First-principles data

1. hexagonal Ta2MoC2 (space group P63/mmc, no. 194): DFT-r2SCAN formation energy -0.38 eV per atom
2. tetragonal Cs2TlMnBr3Cl3 (space group I4/mmm, no. 139): DFT-HSE06 volume 34.2 Å³ per atom
3. monoclinic YAu3O3 (space group P21/m, no. 11): DFT-r2SCAN (remark: the magnetic order is undecided) largest atomic moment 0.17 μB, magnetisation 0.00 T, size of the spin polarisation at Fermi level 0.00 %, lead of parallel spins over the best other order -2 meV per magnetic atom
4. HgW6O18 (space group Pmc21): DFT-HSE06 computed band gap 0.88 eV
5. tetragonal Ni2Pd9AgTe2 (space group P4/mmm, no. 123): DFT-r2SCAN density 10.31 g/cm³, energy above competing phases 48 meV/atom, cohesive energy 3.96 eV/atom, states at Fermi level 0.38 per eV per atom
6. trigonal Ca9C2Sb2Te (space group P-3m1, no. 164): DFT-r2SCAN formation energy -0.72 eV per atom
7. triclinic Ag4S4O7 (space group P1, no. 1): a learned potential, on a structure that the potential relaxed and DFT didn't volume by a learned potential, on a structure that it relaxed and DFT didn't 15.39 Å³ per atom, formation energy by a learned potential, on a structure that it relaxed and DFT didn't -0.838 eV per atom, energy above rivals by a learned potential, on a structure that it relaxed and DFT didn't 38 meV per atom
8. Sr2In3N2 (space group I4/mmm): DFT-r2SCAN formation energy -0.30 eV per atom
9. trigonal Rb3SeS2 (space group P321, no. 150): r2SCAN+rVV10 formation energy -1.10 eV per atom
10. InTiIrO5 (space group Cc): r2SCAN+U volume 11.6 Å³ per atom
11. orthorhombic La2CuTiO6 (space group Pmc21, no. 26): DFT-HSE06 volume 12.4 Å³ per atom
12. hexagonal BaAgSb (space group P-62m, no. 189): r2SCAN+rVV10 net magnetic moment 0.00 μB per atom